Relaxed structures from a DFT study of the reaction MoO2Cl2* → MoOCl2* + O* on Mo(321) precovered with 12.6 NH per nm²

They can include metastable forms and reference structures, such as a clean host or a free molecule. Learned potentials proposed many of the starting structures, and made any amorphous part.

A slab (H14Mo66N14), relaxed in rev-vdW-DF2 with the first 30 atoms held:
94
Lattice="9.9571 0 0 -1.9914 11.1768 0 0 0 25" pbc="T T F"
Mo 0 0 6
Mo 7.966 1.863 6
Mo 5.974 3.726 6
Mo 3.983 5.588 6
Mo 1.991 7.451 6
Mo 0 9.314 6
Mo 2.987 0.532 6.841
Mo 0.996 2.395 6.841
Mo 8.961 4.258 6.841
Mo 6.97 6.121 6.841
Mo 4.978 7.983 6.841
Mo 2.987 9.846 6.841
Mo 5.974 1.065 7.683
Mo 3.983 2.927 7.683
Mo 1.991 4.79 7.683
Mo 0 6.653 7.683
Mo 7.966 8.516 7.683
Mo 5.974 10.379 7.683
Mo 8.961 1.597 8.525
Mo 6.97 3.46 8.525
Mo 4.978 5.322 8.525
Mo 2.987 7.185 8.525
Mo 0.996 9.048 8.525
Mo -0.996 10.911 8.525
Mo 3.983 0.266 9.366
Mo 1.991 2.129 9.366
Mo 0 3.992 9.366
Mo 7.966 5.854 9.366
Mo 5.974 7.717 9.366
Mo 3.983 9.58 9.366
Mo 6.948 0.813 10.202
Mo 4.962 2.68 10.202
Mo 2.989 4.538 10.163
Mo 1.005 6.402 10.206
Mo -0.998 8.254 10.198
Mo 6.954 10.116 10.195
Mo -0.018 1.31 11.049
Mo 7.957 3.171 11.046
Mo 5.975 5.036 11.048
Mo 3.996 6.932 11.033
Mo 1.993 8.796 11.052
Mo -0.007 10.645 11.061
Mo 4.976 0.036 11.944
Mo 2.992 1.901 11.885
Mo 0.994 3.724 11.858
Mo -0.981 5.595 11.919
Mo 6.983 7.464 11.915
Mo 4.978 9.351 11.924
Mo 2.136 6.045 12.713
Mo 8.019 0.483 12.834
Mo 6.031 2.361 12.828
Mo 4.032 4.33 12.789
Mo 0.12 7.956 12.77
Mo 8.056 9.793 12.808
Mo 0.947 1.15 13.645
Mo 8.894 3.016 13.634
Mo 6.919 4.853 13.615
Mo 5.037 6.768 13.576
Mo 2.992 8.57 13.623
Mo 0.976 10.486 13.637
Mo 1.738 3.589 14.219
N 7.314 1.711 14.316
N 5.21 3.545 14.316
N 1.287 7.079 14.303
N -0.653 9.088 14.29
N 7.323 10.998 14.294
Mo -0.214 5.57 14.35
Mo 3.74 1.861 14.495
Mo 7.758 7.406 14.487
Mo 5.756 9.288 14.614
Mo 3.738 11.16 14.621
N 2.273 0.542 15.111
N 0.295 2.437 15.12
N 8.317 4.327 15.098
N 6.301 6.105 15.08
N 4.303 7.908 15.083
N 2.278 9.8 15.096
H 7.263 1.754 15.345
H 5.358 3.643 15.329
H 1.429 7.385 15.277
H -0.694 9.228 15.309
H 7.299 11.043 15.323
N 4.875 1.227 15.989
N 7.064 8.536 15.962
N 4.957 10.451 15.993
H 2.071 0.333 16.097
H 0.054 2.274 16.104
H 8.076 4.168 16.082
H 6.008 5.968 16.054
H 4.077 7.658 16.053
H 2.053 9.606 16.08
H 4.57 0.94 16.927
H 6.79 8.257 16.913
H 4.964 10.463 17.018
